Formula & Space group & Case & Functional & Result \\
\hline
In2Al & Fddd & (010) surface, 7.2 Å film & r²SCAN & average nearest-neighbor distance 2.912 Å; film thickness measured between the outermost atomic centers 5.592 Å; shortest interatomic distance 2.744 Å \\
CsPtF6 & R-3m & (11-20) surface, 12.0 Å film & HSEsol+SOC & work function 8.46 eV \\